Simulation summary

| compound | system | method | remark | initial-state oxygen 1s core-electron binding energy minus its mean value in the film without defects [eV] | initial-state oxygen 1s core-electron binding energy minus that of the same atom without the defect [eV] |
|---|---|---|---|---|---|
| InGaZnO4 with an amorphous structure | O atom (bonded to 1 In and 2 Ga; 3.70 Å from the defect) at an O vacancy (charge +2; the missing O was bonded to 3 In and 1 Zn; nearest metals In at 2.2 Å, Zn at 2.3 Å, In at 2.4 Å, In at 2.6 Å and Ga at 3.1 Å) | r2SCAN meta-GGA | not checked against measurements; a learned potential made the glass; without the cell's charged background, about 0.2 eV higher per unit of positive charge; with the core hole its sign may differ | 0.51 | 0.08 |